Q: What does LC-ωPBE-D3(BJ)/SMD//B3LYP-D4 give for the aqueous cleavage of the Si-Si bond of Si(SiH3)(OH)F-SiH3 (a cluster model of silicon) by F⁻ (3 further explicit waters, etchant at 1 mol/L, associative path) (remark: this method missed its lab check)?
A: The Gibbs energy of the reactant complex relative to the separated reactants (25 °C) is 20.1 kJ/mol, the Gibbs energy of the first intermediate relative to the separated reactants (adduct, 25 °C) is 9.4 kJ/mol, the Gibbs energy of the second transition state relative to the separated reactants (Si-Si breaks, 25 °C) is 67.4 kJ/mol, the Gibbs energy of the second intermediate relative to the separated reactants (with the bond broken and a new group on the center, 25 °C) is 53.8 kJ/mol, the Gibbs energy of the third transition state relative to the separated reactants (2 H transfers, 25 °C) is 61.3 kJ/mol and the Gibbs energy of the product complex relative to the separated reactants (25 °C) is -93.8 kJ/mol.

Task: estimate the ωB97M-V/SMD//B3LYP-D4 result for the aqueous oxidation of the Si-Si bond of SiH-Si across the dimer of a nine-atom cage cut from Si(100) and capped with H (a cluster model of silicon) by peracetic acid (3 additional explicit water molecules, 1 M etchant, single-step oxidation) (remark: this method missed its lab check).
Answer: electronic energy of the reactant complex relative to the separated reactants -33.4 kJ/mol, electronic energy of the transition state relative to the separated reactants (2 Si-O bonds form, Si-Si breaks, O-O breaks and 4 H transfers) 57.0 kJ/mol and electronic energy of the product complex relative to the separated reactants -516.2 kJ/mol

Q: What does HSE06//r2SCAN+rVV10 give for the removal of one surface atom as HfF4(g) on rearranged form of bare monoclinic HfO2(001), after adsorbing 17.1 HF per nm² (1.05 nm² cell) (remark: not checked against measurements; a rebuilt layer, which a real surface needn't reach; an upper bound)?
A: The removal energy (at the easiest site found, with any ligands taken from the surface) is 2.30 eV.

Q: What does LAK with a full core hole on r2SCAN geometries give for an O atom (neighbours Ga at 1.83 Å (which has 4 O), Ga at 1.92 Å (4 O), In at 2.12 Å (5 O); 3.94 Å from the defect) at an O vacancy (charge +2; the missing O was bonded to 1 In and 2 Ga; nearest metals Ga at 1.7 Å, Ga at 1.8 Å, In at 2.1 Å, Ga at 3.0 Å and Ga at 3.2 Å) in amorphous In-Ga-O with In:Ga = 1:1 (1 eV broadening, energies calibrated against the measured ZnO peak) (remark: not checked against measurements; a learned potential made the glass)?
A: The peak cross-section of the O K-edge absorption (1st of 2 peaks) is 1.17 Mb and the peak cross-section of the O K-edge absorption (2nd of 2 peaks) is 0.37 Mb.

Task: estimate the PBEsol on r2SCAN geometries result for Y_Cu at the unstable stacking fault along the 1/6[11$\bar{2}$] slip path on (111) in Cu in Fm$\bar{3}$m, #225 (remark: not checked against measurements).
Answer: segregation energy (on the site nearest the fault plane, negative if bound) -0.221 eV

Task: estimate the harmonic transition-state theory on r2SCAN+rVV10//rev-vdW-DF2 result for the elementary step AlHCl$_2$* + * → AlHCl* + Cl* on θ-CuAl$_2$(001) with Al termination (remark: the same calculation in rev-vdW-DF2 missed its lab check on barriers).
Answer: log10 of the forward rate constant in s⁻¹ (200 °C) 8.8, log10 of the forward rate constant in s⁻¹ (300 °C) 9.5, log10 of the forward rate constant in s⁻¹ (400 °C) 9.9, log10 of the backward rate constant in s⁻¹ (300 °C, per site at unit coverages) 10.6 and log10 of the reaction probability per collision from the gas (300 °C) 0.0

Q: What does r2SCAN+rVV10 with HSE06 band edges + a hydrogenic model with r2SCAN's band mass give for a Zn-on-Al substitution in ordered In$_{0.75}$Al$_{0.25}$As in P$\bar{4}$3m, #215 (atomically ordered alloy, growth limit most favourable to defect formation, zinc and aluminum chemical potentials of -0.2 and -1.01 eV, respectively, measured from the elements) (remark: not checked against measurements)?
A: The formation energy with Fermi level at valence band top (charge 0) is 0.64 eV.

Q: What does RPBE//rev-vdW-DF2 give for the Langmuir–Hinshelwood step acac(a) + N$_2$H$_4$(a) → Hacac(a) + NH$_2$NH(a) over Ir(111) (Hacac: acetylacetone (enol), acac: acetylacetonate) (remark: not checked against measurements)?
A: The reaction energy (each species adsorbed separately) is -0.09 eV.

Task: estimate the optB88-vdW//rev-vdW-DF2 result for the reaction NiCl2(g) + H2(g) → Ni(s) + 2 HCl(g) (remark: this method missed its lab check, putting depositions too far uphill).
Answer: electronic reaction energy -1.27 eV, reaction free energy with each gas at 1 bar (200 °C) -1.13 eV, reaction free energy with each gas at 1 bar (300 °C) -1.11 eV and reaction free energy with each gas at 1 bar (400 °C) -1.08 eV

Task: estimate the rev-vdW-DF2 result for AlHCl$_2$(a) → AlHCl(a) + Cl(a) on the Ru(0001) facet (remark: this method puts whole depositions too far uphill).
Answer: reaction energy (each species adsorbed separately) -0.36 eV

Q: What does transition-state theory with Eckart tunneling on PW6B95-D3(BJ)//ωB97X-D3(BJ) give for vapor-phase HCHO addition to MoO$_2$Br$_2$ producing Mo(HCOO)(OH)Br$_2$ (remark: not checked against measurements; needs a change of spin, so may be far slower; may be far slower at low pressure)?
A: The log10 of the rate constant in cm³ molecule⁻¹ s⁻¹ (100 °C, singlet path, high-pressure limit) is -41.4, the log10 of the rate constant in cm³ molecule⁻¹ s⁻¹ (200 °C, singlet path, high-pressure limit) is -36.3, the log10 of the rate constant in cm³ molecule⁻¹ s⁻¹ (300 °C, singlet path, high-pressure limit) is -32.8 and the log10 of the rate constant in cm³ molecule⁻¹ s⁻¹ (400 °C, singlet path, high-pressure limit) is -30.2.

Q: What does PBEsol + Boltzmann transport with a constant relaxation time give for Lu3Cu4Si4 in Immm (r2SCAN structure, axes a < b < c) (remark: the same calculation in r2SCAN missed its lab check on Hall coefficients for a constant mean free path; a component's sign depends on the scattering that is assumed; so anisotropic that a polycrystal's value can lie far from the mean)?
A: The ordinary weak-field Hall coefficient at 295 K (negative if electron-like) (field along a) is 6.73 ×10⁻¹⁰ m³/C, the ordinary weak-field Hall coefficient at 295 K (negative if electron-like) (field along b) is -1.89 ×10⁻¹⁰ m³/C, the ordinary weak-field Hall coefficient at 295 K (negative if electron-like) (field along c) is 9.68 ×10⁻¹⁰ m³/C and the ordinary weak-field Hall coefficient at 295 K (negative if electron-like) (averaged over directions) is 4.84 ×10⁻¹⁰ m³/C.

Task: estimate the r2SCAN ΔSCF result for a Zn atom (neighbours O at 1.89, 1.95 and 2.04 Å; H at 1.74 Å; nearest metal Ga at 3.02 Å; 1.74 Å from the defect) at an O vacancy holding one H (charge -1; as H on metal; the missing O was bonded to 1 In and 2 Zn; nearest metals Zn at 1.9 Å, In at 2.2 Å, Zn at 2.4 Å, Ga at 3.0 Å and Zn at 3.5 Å) in glassy InGaZnO$_4$ (remark: not checked against measurements; a learned potential made the glass; metals trap two of the electrons, and in HSE06 such forms are almost never as stable as charge +1; without the cell's charged background, about 0.2 eV higher per unit of positive charge).
Answer: core-level Zn 2p binding-energy shift (relative to its element's mean in the defect-free film) 0.20 eV

Q: What does DD-PBE0 on HSE06 geometries give for F in an interstitial position next to F in an interstitial position in cubic In$_2$O$_3$ (charge -1, spin 1/2, about C1 symmetry, nucleus: In with 6 O at 2.12 to 2.26 Å, 2.26 Å from the atom with the most spin)?
A: The quadrupole coupling eQVzz/h of ¹¹⁵In is 115 MHz and the net spin on the atom (in its Voronoi cell) is -0.003 electrons.

Q: What does DFT-LDA give for a (111) superlattice of perovskite SrTiO3 and BaTiO3 (3 and 1 cation planes in turn, stress-free, space group P1, pseudocubic axes a ≤ b ≤ c, single domain at 0 K and fixed strain) (remark: the same calculation in r2SCAN+rVV10 missed its lab check; a very soft mode makes the permittivity uncertain normal to the layers; functionals disagree over twofold along one direction; the cell is polar, so this may be a frozen ferroelectric's response; omits the quantum motion that keeps real SrTiO3 non-polar)?
A: The lowest principal static permittivity is 313, the middle principal static permittivity is 530 and the highest principal static permittivity is 940.

Task: estimate the rev-vdW-DF2 result for an ordered monolayer of the thiol C12H26S (R-SH → RS* + ½ H2, R = dodecyl) on pristine Pt(111) (areal density 3.75 nm⁻², 1-molecule supercell) (remark: not checked against measurements).
Answer: reaction energy per molecule (from the uncoated surface and the gas, negative if favourable) -2.57 eV, reaction energy per area (from the uncoated surface and the gas, negative if favourable) -9.6 eV/nm² and work function of the uncoated surface 5.97 eV

Task: estimate the a collision-limit estimate on ωB97M(2)//PBE0-D3(BJ) result for the gas-phase reaction Hf(NMe2)3(OiPr) → Hf(NMe2)2(OiPr) + NMe2 (remark: not checked against measurements).
Answer: log10 of an upper bound on the high-pressure rate constant in s⁻¹ (200 °C) -23.4, log10 of an upper bound on the high-pressure rate constant in s⁻¹ (300 °C) -15.8 and log10 of an upper bound on the high-pressure rate constant in s⁻¹ (400 °C) -10.5

Task: estimate the r2SCAN meta-GGA result for Cl substituting for Mo at the coincidence interface of tetragonal MoSi2(110) with β-Si3N4(0001) (area per solute 0.53 nm², supercell with 3:1 surface cells, rotation angle 29.9°, in-plane strains in Si$_3$N$_4$ of 3.1% and 2.8%) (remark: this method missed its lab check; an idealized interface, with no sites tried inside the Si3N4; the fracture surfaces are metastable; includes a transfer of charge that parted faces wouldn't have).
Answer: Rice-Wang change in the work of separation per solute atom (negative if embrittling) (solute on the Si3N4 fracture surface) -0.98 eV and change in the work of separation per area (solute on the Si3N4 fracture surface) -0.30 J/m²

Q: What does r2SCAN+rVV10 + transition-state theory with a kT/h prefactor give for a Si DB backed by three N atoms near the interface of Si$_3$N$_4$ with the polar faces of GaN (1.0 Å into the amorphous Si3N4 from interface 2, the N face, (000-1), of GaN against Si3N4, total charge 0, reaction: Si• + H2 → Si-H + H) (remark: one path at one site in one model; not checked against measurements)?
A: The log10 of the zero-point-corrected forward rate per second (at 125 °C) is 7.7 and the log10 of the zero-point-corrected forward rate per second (at 400 °C) is 10.1.

Task: estimate the CCSD(T)//ωB97X-D3(BJ) result for the gas-phase dissociative electron attachment e⁻ + AlCl(NCO) → Al(NCO)⁻ + Cl (remark: not checked against measurements).
Answer: thermochemical threshold energy at 0 K 2.75 eV

Task: estimate the r2SCAN+rVV10 result for the reaction Si-O + NH3 → Si-NH2 + H-O of one molecule with one Si-O bond in amorphous Al2SiO5 (at one 1.57 Å bond picked for a low transition state, with the attacked Si bonded to 4 O, and the leaving O to 1 Si and 1 Al at an angle of 147° to the bond, at the transition state) (remark: a learned potential made the glass; other bonds change too; the attacked bond doesn't fully break).
Answer: Bader charge of the attacked Si 3.22 e, Bader charge of the leaving O -1.54 e, Bader charge of the molecule's N -1.51 e and Bader charge of the transferred H 0.67 e

Q: What does DFT (PBEsol) give for a coherent rutile TiO$_2$/SnO$_2$ multilayer with periodic (100) stacking (3 and 1 cation planes in turn, stress-free, space group P2, the ideal rutile cell's axes, single domain at 0 K and fixed strain) (remark: the same calculation in r2SCAN+rVV10 missed its lab check; functionals disagree on whether it's polar; the cell is polar, so this may be a frozen ferroelectric's response; undoped rutile TiO2 comes out much too soft)?
A: The lowest principal static permittivity is 39.2, the middle principal static permittivity is 60.9 and the highest principal static permittivity is 128.

Task: estimate the ωB97M-V/C-PCM//B3LYP-D4 result for the aqueous cleavage of the Si-O bond of Si(OH)2(O⁻)-OSiH3 (a cluster model of SiO2 in an alkali) by H3PO4 (3 extra explicit H2O, [etchant] = 1 M, associative pathway) (remark: this method missed its lab check; the change with temperature is unreliable).
Answer: log10 of the Eyring rate per bond in s⁻¹ (80 °C, 1 mol/L of etchant) 2.4 and log10 of the Eyring rate per bond in s⁻¹ (160 °C, 1 mol/L of etchant) 4.1

Task: estimate the harmonic transition-state theory on r2SCAN+rVV10//rev-vdW-DF2 result for Al(C$_2$H$_5$)F$_2$* → Al(C$_2$H$_5$)F* + F* on the Al-terminated Al$_3$Ta(110) surface (remark: the same calculation in rev-vdW-DF2 missed its lab check on barriers).
Answer: log10 of the forward rate constant in s⁻¹ (200 °C) 4.9, log10 of the forward rate constant in s⁻¹ (300 °C) 6.5, log10 of the forward rate constant in s⁻¹ (400 °C) 7.6 and log10 of the reaction probability per collision from the gas (300 °C) 0.0